{"compound": "rhombohedral Mg10N2Sc3", "space_group": "R-3m", "method": "r²SCAN", "crystal density [g/cm3]": 2.27, "energy relative to the most stable decomposition products [meV atom⁻¹]": 5, "cohesive energy [eV/atom]": 3.17, "N(EF) [per eV per atom]": 0.43}
{"compound": "tetragonal CsIn2O4Tl", "space_group": "I-4", "method": "r²SCAN+rVV10", "computed energy gap [eV]": 2.76}
{"compound": "rhombohedral Co7Cu13Mg3O26Pt3", "space_group": "R3", "system": "temperature: 300, grain: 50, mass of: Cu, mass: 149.0", "method": "Boltzmann equation in PET-MAD, on a structure that the potential relaxed and DFT didn't, with Cu's mass set to 149", "relative contribution of four-phonon processes to the scattering of heat-carrying modes at 300 K, from the Boltzmann transport equation with a machine-learned potential and one element's atomic mass modified [%]": 10.2, "phonon mean free path at 50% cumulative lattice thermal conductivity at 300 K (BTE, machine-learning potential, one element's mass changed) [nm]": 342.2, "κ_lat(300 K) along the a axis from the BTE with MLIP force constants and mass substitution on one element [W/m-K]": 16.56, "κL along b at 300 K (BTE, MLIP, one element's mass modified) [W/m-K]": 16.56, "κ_lat,c (300 K, BTE, ML potential, mass substitution on one element) [W/m-K]": 33.65, "mean LTC at 300 K and 50 nm grain size from BTE calculations with a machine-learned force field after changing the mass of one element [W/m-K]": 5.32}
{"compound": "trigonal Cd2Ge2Se2SnTe3", "space_group": "P3m1", "method": "r²SCANh", "mean atomic volume [Å3/atom]": 29.3}
{"compound": "triclinic CuNa2O4Ti", "space_group": "P-1", "method": "r²SCAN+U", "bulk modulus [GPa]": 104}
{"compound": "cubic In6S8Sn", "space_group": "Fm-3m", "method": "r²SCAN+rVV10", "G-modulus [GPa]": 29, "Young's modulus [GPa]": 77}
{"compound": "tetragonal Fe3Te", "space_group": "P4/nmm", "method": "r²SCAN", "remark": "the magnetic order is undecided", "total magnetic moment per atom [μ_B/atom]": 2.13}
{"compound": "monoclinic Ag6Al7O12", "space_group": "C2/m", "method": "r²SCAN", "total magnetic moment per atom [μ_B/atom]": 0.00}
{"compound": "orthorhombic Mo2O12PdRh3", "space_group": "Cmm2", "system": "gap: HSE06, wavelength: 365, period: 100, width: 30, height: 150", "method": "r²SCAN+U, with independent particles", "film RI at 365 nm": 2.62, "365 nm k value of the film": 1.39}
{"compound": "rhombohedral ScTe3Zr", "space_group": "R3m", "method": "r²SCAN", "rms Fermi velocity [10⁵ m/s]": 3.87, "Drude plasma frequency for E ∥ a [eV]": 3.10, "plasma frequency for light polarized along b [eV]": 3.10, "plasma frequency along the c axis [eV]": 0.67}
{"compound": "Mg2Mn(CN2)3", "space_group": "P-3m1", "system": "temperature: 300, mass of: Mg, mass: 54.9", "method": "Boltzmann equation in r²SCAN, with Mg's mass set to 54.9", "remark": "without scattering by spins", "κL along b at 300 K (r2SCAN, phonon BTE, modified mass for one element) [W/m-K]": 10.98, "r²SCAN Boltzmann transport lattice thermal conductivity κ_lat along c at 300 K with an artificial mass for one element [W/m-K]": 9.84}
{"compound": "Cu2GaAlO4", "space_group": "R-3m", "system": "temperature: 300", "method": "r²SCAN", "highest principal lattice thermal conductivity (LTC) at 300 K from an r2SCAN phonon BTE calculation [W/m-K]": 63.66, "r2SCAN-BTE orientationally averaged lattice thermal conductivity at 300 K in the isotopically pure limit [W/m-K]": 39.98, "relative weight of four-phonon processes in the scattering of heat-conducting phonons at 300 K (r2SCAN Boltzmann transport) [%]": 10.9, "phonon mean free path at 50% cumulative lattice thermal conductivity at 300 K (BTE, r2SCAN) [nm]": 149.8, "a-axis lattice thermal conductivity at 300 K (r2SCAN, phonon BTE) [W/m-K]": 27.08, "r2SCAN lattice thermal conductivity κL in the b direction at 300 K from the phonon Boltzmann equation [W/m-K]": 27.08}
{"compound": "monoclinic Te3Ti", "space_group": "P21/m", "method": "r²SCAN+rVV10", "ΔEf [eV/atom]": -0.58}
{"compound": "BaSrTi2O6", "space_group": "P4/mmm", "method": "Meep, on r²SCAN with the gap of HSE06", "248 nm extinction ratio as a wire-grid polarizer [dB]": 23.3, "WGP transmittance at 248 nm [%]": 48}
{"compound": "rhombohedral Pd2Te3", "space_group": "R-3m", "method": "r²SCAN+rVV10", "G-modulus [GPa]": 28, "Young's modulus [GPa]": 74}
{"compound": "MnGeAs2", "space_group": "I-42d", "method": "r²SCAN+rVV10 with the gap of HSE06, with independent particles", "365 nm k value of the film": 1.90, "film RI at 365 nm": 3.71}
{"compound": "LaN", "space_group": "R3m", "method": "r²SCAN+D4", "computed energy gap [eV]": 1.02}
{"compound": "cubic Cu4SnZn3", "space_group": "Im-3m", "method": "r²SCAN", "crystal density [g/cm3]": 8.66, "energy relative to the most stable decomposition products [meV atom⁻¹]": 113, "cohesive energy [eV/atom]": 2.88, "N(EF) [per eV per atom]": 0.19}
{"compound": "monoclinic CuGa3Zr2", "space_group": "Cm", "system": "(31-1) slab", "method": "r²SCAN", "specific surface energy [J/m²]": 1.79}
{"compound": "orthorhombic GeSnTe2Th2", "space_group": "Pmm2", "method": "r²SCAN", "computed energy gap [eV]": 0.00}
{"compound": "orthorhombic InNi2P", "space_group": "Pmmn", "method": "PBEsol", "lowest principal resistivity ρ_min at 300 K (phonon scattering only) [uOhm cm]": 14.66, "ratio of the resistivity along the least conductive direction to that along the most conductive": 3.27, "phonon contribution to the electrical resistivity at 77 K (Ziman formula) [uOhm cm]": 4.30, "temperature coefficient of the phonon-limited resistivity at 300 K [% per K]": 0.356, "electron momentum relaxation time at 300 K (Drude model) [fs]": 9.1, "PBEsol plasma energy [eV]": 4.81}
{"compound": "tetragonal Ge3Li3Pt", "space_group": "P-4m2", "method": "PBEsol with the coupling to phonons", "Sommerfeld constant γ [mJ/(mol K²)]": 4.08}
{"compound": "trigonal O6Se2Si", "space_group": "P-3", "method": "r²SCAN", "crystal density [g/cm3]": 3.91, "energy relative to the most stable decomposition products [meV atom⁻¹]": 125, "cohesive energy [eV/atom]": 4.33}
{"compound": "tetragonal AgAl4Ge2Na2", "space_group": "I4/mmm", "method": "r²SCAN", "ΔEf [eV/atom]": -0.18}